cyclo[C(C)CHCHCHCH]* on Mo(110) was studied in rev-vdW-DF2, where its nearest-neighbour C_ads–Mo_surf distance equals 2.14 Å and its longest intra-adsorbate C-C bond length equals 1.53 Å.